BaTaNO2 (P4mm)
functional: DFT (PBEsol)
highest phonon frequency at q = 0 for the cell used in the calculation: 903.4 cm-1

fcc yttrium (Fm-3m)
functional: DFT (PBEsol)
highest phonon frequency at q = 0 for the cell used in the calculation: 136.8 cm-1
Poisson's ratio from the Hill-averaged bulk and shear moduli: 0.255
speed of sound (longitudinal, polycrystalline): 3.935 km/s
transverse sound velocity v<sub>t</sub> of the polycrystalline aggregate: 2.257 km/s
elastic-constant Debye temperature T<sub>D</sub>: 238.2 K
measured: Y (P63/mmc): longitudinal speed of sound = 4.1 km/s (293 K), Debye temperature = 268 K (calorimetric, low-temperature specific heat); Y (hcp, P63/mmc): Poisson's ratio = 0.258; Y (α, P63/mmc): transverse speed of sound = 2420 m/s

CsKBe<sub>2</sub>Br<sub>6</sub> (Cm)
functional: DFT (PBEsol)
highest phonon frequency at q = 0 for the cell used in the calculation: 542.8 cm-1
E<sub>mix</sub> (ref. CsBeBr<sub>3</sub> and KBeBr<sub>3</sub>, both Cmc21): 1.604 meV per atom
harmonic average of the effective mass of holes over crystal directions: 1.868 mₑ

FrRbNa<sub>2</sub>OBr<sub>2</sub> (I4mm)
functional: r2SCAN meta-GGA
highest phonon frequency at q = 0 for the cell used in the calculation: 308.3 cm-1

LaY<sub>3</sub>Ag<sub>4</sub>Te<sub>8</sub> (P1)
functional: HSE06 hybrid DFT
highest phonon frequency at q = 0 for the cell used in the calculation: 183.1 cm-1
E<sub>mix</sub> (ref. YAgTe<sub>2</sub> and LaAgTe<sub>2</sub>, both P212121): 3.229 meV per atom

FeIn<sub>2</sub> (Fmmm), in the unit cell of FeSn<sub>2</sub>
functional: SevenNet-l3i5 (machine-learned potential)
highest phonon frequency at q = 0 for the cell used in the calculation: 207.7 cm-1

Y<sub>2</sub>PS (C2/m)
functional: PET-OMAD-S (machine-learned potential)
highest phonon frequency at q = 0 for the cell used in the calculation: 324.5 cm-1

Zr<sub>3</sub>Ru<sub>6</sub>Sn<sub>2</sub>Ge (Immm)
functional: HSE06 hybrid DFT
highest phonon frequency at q = 0 for the cell used in the calculation: 257.3 cm-1
E<sub>mix</sub> (ref. ZrRu<sub>2</sub>Sn and ZrRu<sub>2</sub>Ge, both Fm-3m): 10.89 meV per atom

ordered Mo<sub>0.5</sub>W<sub>0.5</sub>O<sub>3</sub> (P-1)
functional: HISS
highest phonon frequency at q = 0 for the cell used in the calculation: 1132 cm-1
E<sub>mix</sub> (ref. WO<sub>3</sub> and MoO<sub>3</sub>, both P21/c): 8.645 meV per atom

In<sub>3</sub>AlGa<sub>2</sub>Sb<sub>6</sub> (P31m)
functional: r2SCAN meta-GGA
highest phonon frequency at q = 0 for the cell used in the calculation: 294.6 cm-1
E<sub>mix</sub> (ref. InGaSb<sub>2</sub> and InAlSb<sub>2</sub>, both P3m1): 1.416 meV per atom

Ca<sub>2</sub>AlGaO<sub>5</sub> (Cm)
functional: r2SCAN meta-GGA
highest phonon frequency at q = 0 for the cell used in the calculation: 804.0 cm-1
E<sub>mix</sub> (ref. Ca<sub>2</sub>Al<sub>2</sub>O<sub>5</sub> and Ca<sub>2</sub>Ga<sub>2</sub>O<sub>5</sub>, both Fmmm): 0.954 meV per atom

CdCN<sub>2</sub> (cadmium cyanamide) (C2/m)
functional: r2SCAN+rVV10
highest phonon frequency at q = 0 for the cell used in the calculation: 2047 cm-1

TaGa<sub>2</sub>Co (F222)
functional: MACE-MPA-0 (machine-learned potential)
highest phonon frequency at q = 0 for the cell used in the calculation: 229.5 cm-1

Ga<sub>2</sub>CO (P-4m2)
functional: DFT-LDA
highest phonon frequency at q = 0 for the cell used in the calculation: 766.8 cm-1

AgScS<sub>2</sub> (I-42d)
functional: r2SCAN meta-GGA
highest phonon frequency at q = 0 for the cell used in the calculation: 351.6 cm-1

GaAlTe<sub>2</sub>Se (Cm)
functional: MACE-MPA-0 (machine-learned potential)
highest phonon frequency at q = 0 for the cell used in the calculation: 323.2 cm-1

ordered Al<sub>0.25</sub>Ga<sub>0.75</sub>N (Amm2)
functional: r2SCAN meta-GGA
highest phonon frequency at q = 0 for the cell used in the calculation: 769.4 cm-1
E<sub>mix</sub> (ref. GaN and AlN, both P42/mnm): 4.915 meV per atom

Li<sub>3</sub>SbSe<sub>2</sub>S<sub>2</sub> (Fmm2)
functional: r2SCAN meta-GGA
highest phonon frequency at q = 0 for the cell used in the calculation: 387.3 cm-1
E<sub>mix</sub> (ref. Li<sub>3</sub>SbS<sub>4</sub> and Li<sub>3</sub>SbSe<sub>4</sub>, both I-42m): 3.177 meV per atom

Ag<sub>2</sub>O (silver(I) oxide) (Cmcm)
functional: PET-OMat-S (machine-learned potential)
highest phonon frequency at q = 0 for the cell used in the calculation: 467.9 cm-1

BeAu2SiSe4 (I-42m)
functional: r2SCAN meta-GGA
highest phonon frequency at q = 0 for the cell used in the calculation: 497.2 cm-1

YOs2Si2 (I4/mmm)
functional: MACE-MPA-0 (machine-learned potential)
highest phonon frequency at q = 0 for the cell used in the calculation: 384.0 cm-1

La2SnGe (Pm)
functional: SevenNet-l3i5 (machine-learned potential)
highest phonon frequency at q = 0 for the cell used in the calculation: 145.0 cm-1
E<sub>mix</sub> (ref. LaSn and LaGe, both Cmcm): 20.87 meV per atom

Ga2PSb (I-42d)
functional: DFT (PBEsol)
highest phonon frequency at q = 0 for the cell used in the calculation: 353.1 cm-1

Cu<sub>2</sub>CdSnS<sub>2</sub>Se<sub>2</sub> (C2)
functional: r2SCAN meta-GGA
highest phonon frequency at q = 0 for the cell used in the calculation: 324.3 cm-1

Lu<sub>2</sub>O<sub>2</sub>HF (R3m)
functional: DFT (PBEsol)
highest phonon frequency at q = 0 for the cell used in the calculation: 1020 cm-1
E<sub>mix</sub> (ref. LuOH and LuOF, both R-3m): 14.74 meV per atom

IrPS (P213)
functional: PET-OMat-S (machine-learned potential)
highest phonon frequency at q = 0 for the cell used in the calculation: 458.4 cm-1

L12 CrNi<sub>3</sub>
functional: MACE-MPA-0 (machine-learned potential)
highest phonon frequency at q = 0 for the cell used in the calculation: 292.6 cm-1

ZnCd<sub>2</sub>HgS<sub>3</sub>Se (Pm)
functional: HSE06 hybrid DFT
highest phonon frequency at q = 0 for the cell used in the calculation: 295.9 cm-1
E<sub>mix</sub> (ref. Cd<sub>3</sub>HgS<sub>3</sub>Se and Zn<sub>3</sub>HgS<sub>3</sub>Se, both Amm2): 15.11 meV per atom

ZrGa2Al3 (P-4m2)
functional: PET-OMat-S (machine-learned potential)
highest phonon frequency at q = 0 for the cell used in the calculation: 320.6 cm-1

Hg3SbAs2P3 (P31m)
functional: r2SCAN+D3(BJ)
highest phonon frequency at q = 0 for the cell used in the calculation: 409.0 cm-1
E<sub>mix</sub> (ref. HgAsP and HgSbP, both P3m1): 3.024 meV per atom

ordered InTe<sub>0.5</sub>Se<sub>0.5</sub> (Ima2)
functional: r2SCAN meta-GGA
highest phonon frequency at q = 0 for the cell used in the calculation: 217.3 cm-1

KNa<sub>2</sub>TlBr<sub>4</sub> (P2/m)
functional: HSE06 hybrid DFT
highest phonon frequency at q = 0 for the cell used in the calculation: 153.8 cm-1